r2SCAN run on orthorhombic FeIr5 (Cmmm) finished: maximum magnetic moment on an individual atom = 3.19 μB, magnetization = 0.00 T, unsigned degree of spin polarisation at EF = 0.00 %, magnetic energy difference ΔE = E_other − EFM (lowest-energy other order) = -102 meV per magnetic atom
r2SCAN run on cubic Co2RuGa (Fm-3m) finished: maximum magnetic moment on an individual atom = 1.71 μB, magnetization = 1.14 T, unsigned degree of spin polarisation at EF = 46 %, magnetic energy difference ΔE = E_other − EFM (lowest-energy other order) = 127 meV per magnetic atom
r2SCAN+U run on triclinic KGdMo2O8 (P-1) (remark: the magnetic order is undecided) finished: maximum magnetic moment on an individual atom = 6.87 μB, magnetization = 0.00 T, magnetic energy difference ΔE = E_other − EFM (lowest-energy other order) = 0.0 meV per magnetic atom
r2SCAN+U run on rhombohedral CuFeO3 (R-3) finished: maximum magnetic moment on an individual atom = 3.82 μB, magnetization = 0.72 T, magnetic energy difference ΔE = E_other − EFM (lowest-energy other order) = -259 meV per magnetic atom
r2SCAN+rVV10 run on TaS2 (P-6m2) (remark: the magnetic order is undecided) finished: maximum magnetic moment on an individual atom = 0.32 μB, magnetization = 0.13 T, unsigned degree of spin polarisation at EF = 53 %, magnetic energy difference ΔE = E_other − EFM (lowest-energy other order) = 1 meV per magnetic atom
HSE06 run on AgClF (P21/c) finished: maximum magnetic moment on an individual atom = 0.49 μB, magnetization = 0.00 T
r2SCAN+rVV10 run on tetragonal Ba3Sn2 (P4/mbm) (remark: the magnetic order is undecided) finished: maximum magnetic moment on an individual atom = 0.08 μB, magnetization = 0.02 T, unsigned degree of spin polarisation at EF = 28 %
r2SCAN run on orthorhombic ScRu4Ga3 (Pmmm) (remark: the magnetic order is undecided) finished: maximum magnetic moment on an individual atom = 0.54 μB, magnetization = 0.11 T, unsigned degree of spin polarisation at EF = 31 %, magnetic energy difference ΔE = E_other − EFM (lowest-energy other order) = 4 meV per magnetic atom